DFT results

H-terminated Si0.5Ge0.5(100)-(2×1) (one H per dimer atom), band of the antisymmetric C-H stretch of CH2 bonded to C and N (one mode per cell) at the reacting site after the step Si-H* + Hf(NEtMe)4 → Si-Hf(NEtMe)3* + HNEtMe, 1.2 nm² cell; r2SCAN+rVV10 (remark: not checked against measurements; one random arrangement of the alloy; the product may have lower forms); infrared intensity (per cell, field normal to the surface) 16 km/mol
HfO2(-111) (monoclinic, hydroxylated, terminal OH 2.3/nm², bridging OH 2.3/nm²), band of the O-H stretch of OH bonded to two Hf (2 modes per cell) at the reacting site before the step O-H* + HfCp2Cl2 → O-Hf(C5H5)2Cl* + HCl, 1.3 nm² cell; GGA-PBEsol (remark: not checked against measurements; other bonds also changed, which the equation doesn't show); infrared intensity (per cell, field normal to the surface) 11 km/mol
amorphous InGaZnO4 surface with 6.9 OH groups per nm², band of the bend of OH bonded to two Zn (mixed with the bend of OH bonded to Ga; bend of OH bonded to Al and Zn; the higher in wavenumber of 2 such; one mode per cell) at the reacting site after the step O-AlCl2* + H2O → O-AlCl(OH)* + HCl (earlier: AlCl3 monomer binds at O-H and loses Cl as HCl), 1.2 nm² cell; r2SCAN+rVV10 (remark: not checked against measurements; one small patch, and a learned potential made the glass; noisy force constants; the product may have lower forms); infrared intensity (per cell, field normal to the surface) 25 km/mol
α-cristobalite SiO2(101) slab bearing 4.9 single silanols (≡Si-OH) per square nanometer of surface, band of the bend of OH bonded to Hf and Si (one mode per cell) at the reacting site after the step Hf-O-H* + TiCl4 → Hf-O-TiCl3* + HCl (earlier: HfCl4 binds at O-H and loses Cl as HCl, then H2O replaces the grafted group's Cl with OH, releasing HCl (three times)), 1.6 nm² cell; GGA-PBEsol (remark: not checked against measurements; the product may have lower forms; rough, from few k-points); infrared intensity (per cell, summed over both in-plane directions) 120 km/mol
AlN(0001) with 0.75 ML NH2 and 0.25 ML NH3 on the top-layer Al atoms, band of the wag of NH2 bonded to Al (mixed with the torsion of NH2 bonded to Al; the 3rd highest in wavenumber of 4 such; 3 modes per cell), 1.0 nm² cell; GGA-PBEsol (remark: not checked against measurements; the slab has an unscreened polarization field); infrared intensity (per cell, field normal to the surface) 2.8 km/mol
bare (111)-oriented Al, band of the symmetric C-H stretch of CH3 bonded to Al (one mode per cell) at the reacting site after the step SiMe3* → SiMe2* + Me* (earlier: SiMe3(NMe2) dissociates at its bond to NMe2), 1.1 nm² cell; rev-vdW-DF2 (remark: not checked against measurements; the product may have lower forms); infrared intensity (per cell, field normal to the surface) 6.7 km/mol
bare (110)-oriented Mo, band of the skeletal bend at C bonded to two C, Mo and N (mixed with the symmetric Mo-N stretch of NH bonded to C and two Mo; the 3rd highest in wavenumber of 3 such; one mode per cell) at the reacting site after the step aniline → NHPh* + H* (aniline dissociates at a bond to H), 1.1 nm² cell; rev-vdW-DF2 (remark: not checked against measurements; the product may have lower forms); infrared intensity (per cell, field normal to the surface) 0.5 km/mol
β-Si3N4(10-10) with surface densities of 4.5 nm⁻² for NH2 and 4.5 nm⁻² for NH, band of the symmetric C-H stretch of CH3 bonded to Si (3 modes per cell) at the reacting site after the step N-H* + SiMe3(NMe2) → N-SiMe3* + HNMe2, 1.3 nm² cell; HSE06-D3(BJ) (remark: not checked against measurements; the product may have lower forms); infrared intensity (per cell, field normal to the surface) 4.7 km/mol